DFT results

Task: estimate the PBE0-D3(BJ)//ωB97X-D3(BJ) result for the gas-phase dissociation P(SiMe3)Cl2 → PCl2 + SiMe3 (remark: not checked against measurements).
Answer: energy required to break the bond at T = 0 K 2.81 eV

Task: estimate the ωB97M-V//ωB97X-D3(BJ) result for the gas-phase dissociation S(NMe2)2 → S(NMe2) + NMe2 (remark: not checked against measurements).
Answer: energy required to break the bond at T = 0 K 2.07 eV